Simulation summary

- 4H-SiC (#186), Hf-on-Si substitution (Hf<sub>Si</sub>), 4H polytype, quasi-cubic (k) Si site, neutral, 1e20 defects/cm³, averaged over directions: r2SCAN + T-matrix and Boltzmann transport (remark: this method missed its lab check) phonon thermal conductivity at 200 K 181 W/mK, phonon thermal conductivity at 400 K 109 W/mK, phonon thermal conductivity at 600 K 79.9 W/mK